Calculated properties

Y2AlGaO6 in R-3 / SevenNet-0 (machine-learned potential) (remark: doubtful: the cell and its end members may not have kept one structure) / energy of mixing from YAlO3 and YGaO3 in the R-3c structure: 1.983 meV/atom